Calculated properties

Ir₈Te₉S₃ (P1, No. 1) / DFT (PBEsol) / calculated density: 11.15 g/cm^3 / nearest-neighbor distance averaged over all atoms: 2.509 Å / a-axis lattice constant: 6.607 Å / lattice parameter b: 6.674 Å / cell parameter along the c axis: 9.401 Å / mean S–neighbor distance (4 nearest neighbors): 2.521 Å